Simulation summary

NiRu8 in I4/mmm by PET-OMat-S (machine-learned potential) -> ΔE_f 0.1 eV/atom
CaY₂Se₄ in Imma, orthorhombic by WC (remark: doubtful: it includes the strain energy of another functional's geometry) -> ΔE_f -1.9 eV/atom
BaSrRhGe in R3m, rhombohedral by r²SCAN+SOC -> ΔE_f -0.6 eV/atom
PdFeTe2 in P-3m1 by DFT-PBEsol -> ΔE_f -0.2 eV/atom
Na₂Li₂MgZnTe₄ in Cm, monoclinic by DFT-r2SCAN -> ΔE_f -1.0 eV/atom
TiMoSe4 in C2/m, sheet, 1 layer by MS1 (remark: doubtful: it includes the strain energy of another functional's geometry) -> ΔE_f -0.8 eV/atom
Ag₃InSn₂ in Cmcm, orthorhombic by PET-MAD-S 1.6 (machine-learned potential) -> ΔE_f 0.1 eV/atom
NbWAl6 in C2/m by PET-OMat-S (machine-learned potential) -> ΔE_f -0.3 eV/atom